DFT results

WC gives Nb2Ru (space group P-3m1) a density of electronic states g(E) within roughly 0.2 eV on either side of the Fermi level of 0.498 states/eV per atom.

PET-OMat-S (machine-learned potential) predicts that Mg2Ga4SnGeN8 (space group Amm2, #38) has a θD from elastic constants of 569.6 K.

HSE gives As substituting for S in CrAg3S4 (space group I-42m) (1 in 16) a total spin magnetic moment of the cell of 4.242 μB and a maximum site-projected spin moment of 2.068 μB.

r2SCANh gives Cd2Ge2PSb3 (space group C2, #5) a calculated E_gap of 0.43 eV.

GGA-PBEsol gives Al_Ge in skutterudite BaPt4Ge12 (doped with 8.33% aluminum) (remark: doubtful: this method may have relaxed the cell to another structure than the given one) a density of electronic states g(E) within roughly 0.4 eV on either side of the Fermi level of 0.458 states/eV per atom.

HSE predicts that Cl_Br (next to 6 K) in CsK2Br3 (space group P-3m1, #164) (site fraction 1/12) has an a of 4.841 Å, a cell parameter along the c axis of 11.96 Å, a ⟨dNN⟩ (dopant site, 6-fold coordination) of 3.294 Å and a per-atom volume change ΔV/V0 of -1.117 %.

PET-OMAD-S (machine-learned potential) predicts that V5Cu (space group P2/m, #10) has a cell volume per atom of 12.7 A^3/atom.

r²SCAN predicts that V_Ni[0] (site 1 of 4) in Mn2CoPt2Ni11 (space group Pmmm, #47) (32 atoms/cell) has a density of electronic states g(E) within roughly 0.4 eV on either side of the Fermi level of 0.866 states/eV per atom, a spin polarization near EF of -59.21 %, a total spin magnetic moment of the cell of 36.07 μB and a maximum site-projected spin moment of 3.811 μB.